* Nb2CoCuAl4 (R-3m): DFT (r2SCAN) average DOS within approximately ±0.2 eV of the Fermi level 0.649 states/eV per atom
* silicon (Ia-3), uniaxial strain ∥ [001]: +3.6%, transverse dimensions constant: DFT (r2SCAN) elastic strain energy 13.92 meV atom⁻¹, tension-positive uniaxial stress 6.637 GPa